Computed values

the gas-phase oxidative addition Rh(EtCp) + HI → RhH(EtCp)I by ωB97X-D3(BJ) → r_I–H (broken bond, product geometry) 2.86 Å, Mayer's bond order for the ruptured iodine-hydrogen bond in the reaction product 0.03, Rh–I internuclear separation for the product's new bond 2.54 Å, BO_Mayer(Rh–I) of the new bond in the product 0.97, Rh–H internuclear separation for the product's new bond 1.56 Å, BO_Mayer(Rh–H) of the new bond in the product 0.90
m-HfO2, Zr_{Hf}–H_{i} complex, charge 0, spin 1/2, about C1 symmetry, nucleus: Hf with 7 O at 2.05 to 2.25 Å, 3.53 Å from the atom with the most spin by HSE (remark: hardly checked against measurements for such a metal; this charge is never the stable one; the isotropic part lacks core polarization) → ¹⁷⁷Hf Fermi contact hyperfine interaction 11.6 MHz, ¹⁷⁷Hf anisotropic hyperfine parameter b (A∥ = a + 2b) -0.35 MHz
hexagonal La2O3 [P-3m1], Zr on La's site next to interstitial H, charge +1, spin 1/2, about C1 symmetry, nucleus: O with 1 Zr at 2.17 Å and 3 La at 2.48 to 2.57 Å, 2.52 Å from the atom with the most spin by r²SCAN on HSE06 geometries (remark: this charge is never the stable one) → eQV_zz/h at the ¹⁷O nucleus -0.78 MHz, Voronoi spin population of the atom 0.033 electrons
bare Ti(0001) surface, C atom (in C4H10NSi; bonded to 2 H and Si, and to 2 Ti of the surface) of reacted SiMe2(NMe2)2 (split into C4H10NSi (on Ti), 2 × H (on Ti) and C2H6N (on Ti)), coverage 0.84 per nm² by r²SCAN ΔSCF on r²SCAN+rVV10 geometries (remark: its lab check passed, but had no case like this; other products may be lower) → C 1s BE (vs. EF, one-point calibration to experiment) 283.65 eV
gas-phase dissociative ionization e⁻ + LaCl3(OMe2) → LaCl2(OMe2) + Cl⁺ + 2 e⁻ by CCSD(T)//ωB97X-D3(BJ) (remark: not checked against measurements) → minimum energy thermochemically required for the reaction at 0 K 18.42 eV
N-decorated regular Si-Si bond near the Si4O5N2/Si(001) interface, 1.0 Å into the Si from interface 1 by HSE (remark: one site in one model; this method missed its lab check) → 0/-1 trap level above the silicon valence band edge 0.31 eV
gas-phase ligand-exchange reaction HfHCl3 + AlH3 → HfH2Cl2 + AlH2Cl by ωB97X-D3(BJ) → entropy of reaction at 298 K and 1 bar 18.5 J/(mol K), ΔZPE_rxn 1.7 kJ mol⁻¹
In-Ga-Zn oxide (amorphous, 2:3:1 metal atomic ratio), O atom (bonded to 2 In and 1 Ga; 3.34 Å from the defect) at an O vacancy (charge 0; the missing O was bonded to 1 In and 2 Ga; nearest metals Ga at 1.6 Å, Ga at 1.6 Å, In at 2.3 Å, Ga at 3.5 Å and Ga at 3.8 Å) by r²SCAN (remark: such values missed their lab check; a learned potential made the glass) → ¹⁷O QCC (C_Q) -3.36 MHz, η (EFG) 0.52